First-principles data

crystal; theory; remark; result
cubic ZrOS(110) contacted by cubic YPd₃(110); r²SCAN+rVV10 with HSE06 band edges; this method failed a lab check: a barrier's change between two metals on one substrate; "n-type barrier height 1.00 eV; p-type barrier height 2.48 eV"
Pt(111) on Ta2C(01−11) (anti-CdI2 structure); r²SCAN+rVV10; -; interface spacing 2.09 Å
cubic ZnGa₂O₄(110) grown on cubic GaAs(110); r²SCAN+rVV10; -; "interface separation energy 1.19 J/m²; minimum distance across the interface d_min 1.94 Å; interface dipole potential 0.14 eV"
orthorhombic CsO(011) contacted by orthorhombic Pd₂B(010); r²SCAN+rVV10 with HSE06 band edges; this method failed a lab check: a barrier's change between two metals on one substrate; "n-type barrier height 2.33 eV; p-type barrier height 0.90 eV"
BaTiO3/LaScO3 on BaTiO3(001); a dielectric-dependent hybrid + SOC; this method failed a lab check: barrier for electrons; CBO (LaScO₃ − BaTiO₃) 2.801 eV
Pb₀.₅Sr₀.₅SnO₃/Sr₀.₅Pb₀.₅Zr₀.₇₅Ti₀.₂₅O₃ heterojunction, strained to KTaO₃ (001); a dielectric-dependent hybrid + SOC; this method failed a lab check: barrier for electrons; CBO (Sr0.5Pb0.5Zr0.75Ti0.25O3 − Pb0.5Sr0.5SnO3) 0.456 eV
amorphous Si0.8La0.2O1.16N0.5 on GaN; r²SCAN with hybrid band edges; a learned potential made the glass; valence band offset (barrier for holes) 0.285 eV
loellingite FeAs₂(010)/cubic GaP(110) stack; r²SCAN+rVV10 with HSE06 band edges; -; "VBO (FeAs₂ − GaP) -0.38 eV; CBO (FeAs₂ − GaP) -1.27 eV"